DFT results

## LaMoO3 (Pnma), temperature: 300, grain: 50
r2SCAN+U results
remark: without scattering by spins
r2SCAN+U Boltzmann-transport lattice thermal conductivity κ$_{l}$ along the highest-κ direction at room temperature: 5.37 W m⁻¹ K⁻¹
average lattice thermal conductivity of the isotopically pure crystal at room temperature (BTE, r2SCAN+U): 5.28 W m⁻¹ K⁻¹
lattice thermal conductivity along the a axis at room temperature from the Boltzmann transport equation with r2SCAN+U: 5.31 W m⁻¹ K⁻¹
b-axis κ$_{L}$ at room temperature from the phonon BTE with r2SCAN+U: 5.02 W m⁻¹ K⁻¹
c-axis lattice thermal conductivity at room temperature from the Boltzmann transport equation with r2SCAN+U: 5.37 W m⁻¹ K⁻¹